When PtPdGeSi [#6] is calculated with AM05 (remark: doubtful: it includes the strain energy of another functional's geometry), the ΔHf is -0.55 eV/atom.

When C6H16CoN10O8 [#2] ((001) biaxial strain, ε = +1.2%) is calculated with r2SCAN+D3(BJ), the maximum atom-resolved spin moment is 2.678 μ_B.